Calculated properties

We ran DFT-PBE on a neutral N vacancy in Nb2CN [Pmmn] (supercell size: 32 atoms, reference: pure elements) (remark: doubtful: it includes the strain energy of another functional's geometry) and found that its formation energy E_f is 1.34 eV.
When a neutral Sn vacancy in Si3Sn [P-4m2] (+1.6% biaxial (001) strain, 32-atom supercell, Si-rich conditions) is calculated with DFT-PBE, the formation energy E_f is 3.47 eV.
We ran DFT (LDA) on a neutral Sb-on-Te antisite (site 5 of 6) in BiSbTe2 [P3m1] (supercell size: 36 atoms, reference: pure elements) (remark: doubtful) and found that its formation energy E_f is 0.80 eV.
We ran DFT-PBE on a neutral In vacancy (site 1 of 2) in In2AlN3 [P3m1] (supercell size: 24 atoms, reference: pure elements) (remark: doubtful: it includes the strain energy of another functional's geometry) and found that its formation energy E_f is 6.01 eV.